Within r²SCAN+rVV10, Ga-substitutional Zn in freestanding ML GaSe (remark: such values missed their lab check) is found to have a (1+/0) donor level above the valence band of 0.04 eV, a (1+/0) donor level below the conduction band of 2.55 eV, a position of the +1/0 defect transition level relative to E_vac of -6.04 eV, a (0/1-) acceptor level above the valence band of 0.85 eV, a (0/1-) acceptor level below the conduction band of 1.74 eV and a position of the 0/-1 defect transition level relative to E_vac of -5.23 eV.